Simulation summary

Compound	Space group	System	Method	Remark	Substitution energy [eV]
B13C2	R-3m	N substituting for B (next to 5 B and 1 C), 1 in 52	BEEF-vdW	doubtful: it includes the strain energy of another functional's geometry	0.5
MnFeGe	Pmmn	Co(Fe) center, 1/8 substitution	DFT (PBEsol)	-	0.1
iron monoboride	Cmcm	Sb(Fe) center, 1/12 substitution	DFT (PBEsol)	-	5.1
Mg3ZnO4	P-43m	Cu substituting for Zn, 1 in 4	PET-OMat-S+D3(BJ) (machine-learned potential)	-	2.7